Simulation summary

| compound | symmetry | method | formation energy [eV per atom] |
|---|---|---|---|
| Ca2LaHf6N9 | P-31m | r2SCAN | -1.8 |